Calculated properties

formula & symmetry & system & theory & result \\
\hline
NbSbTi & I4mm, #107 & (100) surface, 5.3 Å thick & r2SCAN & average nearest-neighbour interatomic distance 2.709 angstrom; distance between the top and bottom atomic planes of the slab 3.946 angstrom; shortest interatomic distance 2.577 angstrom \\
CuFrO & Cmcm, #63 & (100) surface, 12.2 Å thick & HSE06 & average nearest-neighbour interatomic distance 2.207 angstrom; distance between the top and bottom atomic planes of the slab 9.229 angstrom; shortest interatomic distance 1.820 angstrom \\
Ag$_2$CaLi$_2$P$_2$ & R-3m, #166 & (10-11) surface, 7.3 Å thick & r2SCAN & average nearest-neighbour interatomic distance 2.547 angstrom; distance between the top and bottom atomic planes of the slab 6.424 angstrom; shortest interatomic distance 2.415 angstrom \\
Sc3PtGa5 & P-62m & (10-10) surface, 11.4 Å film & r2SCAN & average nearest-neighbour interatomic distance 2.631 angstrom; distance between the top and bottom atomic planes of the slab 10.26 angstrom; shortest interatomic distance 2.543 angstrom \\
Ir$_2$La$_5$ & C2/c, #15 & (001) surface, 7.3 Å thick & r2SCAN & average nearest-neighbour interatomic distance 2.768 angstrom; distance between the top and bottom atomic planes of the slab 5.878 angstrom; shortest interatomic distance 2.688 angstrom \\
AsCrPd & P-62m, #189 & (10-10) surface, 22.4 Å thick & PBEsol & average nearest-neighbour interatomic distance 2.456 angstrom; distance between the top and bottom atomic planes of the slab 20.63 angstrom; shortest interatomic distance 2.378 angstrom \\
Ca2AlSi & Amm2 & (010) surface, 19.9 Å film & r2SCAN & average nearest-neighbour interatomic distance 2.822 angstrom; distance between the top and bottom atomic planes of the slab 18.13 angstrom; shortest interatomic distance 2.457 angstrom \\
TiV$_2$ & - & thin film exposing the (10-10) face, approx. thickness 13 Å, Nb instead of the outermost V & PBEsol & average nearest-neighbour interatomic distance 2.530 angstrom; distance between the outermost atomic planes 11.83 angstrom; nearest-neighbor distance between a substituted site and the rest of the film 2.589 angstrom \\
CdGaSbSe & R3m, #160 & (11-20) surface, 19.4 Å thick & HSE06 & average nearest-neighbour interatomic distance 2.554 angstrom; distance between the top and bottom atomic planes of the slab 17.97 angstrom; shortest interatomic distance 2.394 angstrom \\
Al$_5$V & - & thin film exposing the (10-10) face, thickness ≈ 13 Å, indexed as {11-20} in the underlying hexagonal cell, Tl substituted for the outermost Al & PBEsol & average nearest-neighbour interatomic distance 2.735 angstrom; distance between the outermost atomic planes 13.03 angstrom; nearest-neighbor distance between a substituted site and the rest of the film 2.913 angstrom \\
ordered In$_{0.25}$Al$_{0.75}$As$_{0.5}$Sb$_{0.5}$ & P3m1, #156 & (11-20) surface, 10.6 Å thick & HSE06 & average nearest-neighbour interatomic distance 2.549 angstrom; distance between the top and bottom atomic planes of the slab 9.788 angstrom; shortest interatomic distance 2.388 angstrom \\
EuGa$_4$ & I4/mmm, #139 & (100) surface, 8.6 Å thick & PBEsol & average nearest-neighbour interatomic distance 2.699 angstrom; distance between the top and bottom atomic planes of the slab 6.942 angstrom; shortest interatomic distance 2.503 angstrom \\